| crystal | space group | method | result |
|---|---|---|---|
| monoclinic MgTiF5 | C2/c | r2SCAN+U | largest spin moment within a sphere 0.69 μB; mean spin splitting in the top 1 eV of filled states 0.008 eV; mean spin splitting in the bottom 1 eV of empty states 0.016 eV; best other order less best altermagnet 0.0 meV per magnetic atom |
| orthorhombic LaRhGa3 | Cmcm | r²SCAN | permittivity at 633 nm (ε1) -0.46; permittivity at 633 nm (ε2) 19 |